{"compound": "baddeleyite-type HfO2", "system": "interstitial Si (Si_i)", "method": "r2SCAN with HSE06 band edges", "remark": "a lower state may be missing; an unsure finite-size correction; the host's gap may be too narrow", "transition level ε(4+/2+) measured from the VBM [eV]": 3.19, "transition level ε(4+/2+) measured down from the CBM [eV]": 2.49}
{"compound": "diamond cubic Si", "space_group": "Fd-3m, No. 227", "system": "interstitial C (C_i), charge-state-specific ground-state geometry", "method": "DD-r2SCAN", "transition level ε(0/-) measured from the VBM [eV]": 0.91, "d(E_T − E_V)/dp, 0/-1 level [meV/GPa]": -11, "d(E_C − E_T)/dp, 0/-1 level [meV/GPa]": -6, "measured": "Si (Fd-3m): defect level above the valence band 1 eV (for C, acceptor (0/-), interstitial)"}
{"compound": "Si2N2O", "space_group": "Cmc21", "system": "vacancy of N, net spin 0 μB at charge +1 and 1 μB at charge 0", "method": "DFT-HSE06", "remark": "the same atoms are lower as another defect", "transition level ε(+/0) measured from the VBM [eV]": 2.99, "transition level ε(+/0) measured down from the CBM [eV]": 3.61}
{"compound": "monoclinic ordered In0.125Al0.875N", "space_group": "Cm, No. 8", "system": "interstitial Cl (Cl_i), ordered alloy", "method": "G0W0@r2SCAN + r2SCAN relaxation energies", "remark": "a lower state may be missing; not converged with the cell's size; the host's gap may be too narrow; not checked against measurements", "transition level ε(+/0) measured from the VBM [eV]": 3.37, "transition level ε(0/-) measured from the VBM [eV]": 3.40}
{"compound": "Bi adatom on free-standing monolayer InSe", "method": "dielectric-dependent range-separated hybrid r2SCAN", "remark": "the same atoms are lower as another defect; such values missed their lab check", "transition level ε(0/-) measured from the VBM [eV]": 3.30, "transition level ε(0/-) measured down from the CBM [eV]": -0.13, "(0/-1) transition level referenced to vacuum [eV]": -3.64}
{"compound": "wurtzite InN", "space_group": "P63mc", "system": "As on N's site", "method": "r2SCAN with HSE06 band edges", "remark": "an unsure finite-size correction; not converged with the cell's size; this method missed its lab check", "transition level ε(+/0) measured from the VBM [eV]": 0.47, "transition level ε(+/0) measured down from the CBM [eV]": 0.21}
{"compound": "CuAu-I Ga0.5Al0.5As", "system": "interstitial Ta (Ta_i), ordered alloy", "method": "G0W0@r2SCAN + r2SCAN relaxation energies", "remark": "a lower state may be missing; spin-orbit coupling matters here, and is left out; less sure for a partly filled d or f shell; a charge may not be stable; not converged with the cell's size; not checked against measurements", "transition level ε(0/-) measured from the VBM [eV]": 1.92}
{"compound": "Cu-for-Pd substitution in suspended single-layer penta-PdSe2", "method": "rev-vdW-DF2", "remark": "such values missed their lab check", "transition level ε(+/0) measured from the VBM [eV]": 0.12, "transition level ε(+/0) measured down from the CBM [eV]": 1.27, "(+1/0) transition level referenced to vacuum [eV]": -5.48, "transition level ε(0/-) measured from the VBM [eV]": 1.47, "transition level ε(0/-) measured down from the CBM [eV]": -0.08, "(0/-1) transition level referenced to vacuum [eV]": -4.13}
{"compound": "wurtzite AlN", "space_group": "P6_3mc, No. 186", "system": "Mg–vacancy complex (Mg_Al–V_Al), charge-state-specific ground-state geometry", "method": "DFT-HSE06", "remark": "the spin is unsure; its two charges lie on unlike sites or axes; not checked against measurements", "transition level ε(0/-) measured from the VBM [eV]": 1.49, "d(E_T − E_V)/dp, 0/-1 level [meV/GPa]": -11, "d(E_C − E_T)/dp, 0/-1 level [meV/GPa]": 55}
{"compound": "cubic C", "space_group": "Fd-3m, No. 227", "system": "Be on a lattice site (Be_C), charge-state-specific ground-state geometry", "method": "DFT-r2SCAN", "transition level ε(-/2-) measured from the VBM [eV]": 1.84, "d(E_T − E_V)/dp, -1/-2 level [meV/GPa]": 0, "d(E_C − E_T)/dp, -1/-2 level [meV/GPa]": 5}
{"compound": "zinc-blende SiGe", "space_group": "F-43m", "system": "interstitial H next to interstitial O, an ordered alloy, in its lowest form at each charge", "method": "DFT-HSE06", "remark": "not checked against measurements", "transition level ε(+/-) measured from the VBM [eV]": 0.67, "d(E_T − E_V)/dp, +1/-1 level [meV/GPa]": -16, "d(E_C − E_T)/dp, +1/-1 level [meV/GPa]": -2}
{"compound": "Bi adatom defect in free-standing monolayer WS2 (2H phase)", "method": "dielectric-dependent range-separated hybrid r2SCAN", "remark": "such values missed their lab check", "transition level ε(+/0) measured from the VBM [eV]": 0.85, "transition level ε(+/0) measured down from the CBM [eV]": 2.08, "(+1/0) transition level referenced to vacuum [eV]": -5.58}